cubic gallium(III) arsenide, Mg–N complex (Mg_{Ga}–N_{As}), charge -1 / r2SCAN (remark: such values missed their lab check, which had only other elements; one k-point can split like atoms by about 0.3 eV) / initial-state Ga 2p BE shift vs. the perfect crystal (avg. of 3 atoms, 2.5 Å from defect center) 0.08 eV / initial-state Ga 2p BE shift vs. the perfect crystal (avg. of 5 atoms, 4.3 Å from defect center) -0.35 eV
wurtzite gallium(III) nitride [P63mc], Cd–O complex (Cd_{Ga}–O_{N}), charge 0 / r2SCAN (remark: such values missed their lab check, which had only other elements) / initial-state Ga 2p BE shift vs. the perfect crystal (avg. of 3 atoms, 2.5 Å from defect center) 0.38 eV / initial-state Ga 2p BE shift vs. the perfect crystal (avg. of 2 atoms, 4.1 Å from defect center) -0.18 eV
beta-gallia [C2/m], S–Li complex (S_{O}–Li_{i}), charge +1, on the O site with 3 Ga at 1.84 to 1.94 Å / r2SCAN (remark: such values missed their lab check, which had only other elements) / initial-state ΔBE(Ga 2p) vs. defect-free crystal (single atom at r = 3.8 Å from defect center) 0.48 eV / initial-state ΔBE(Ga 2p) vs. defect-free crystal (single atom at r = 3.9 Å from defect center) 0.43 eV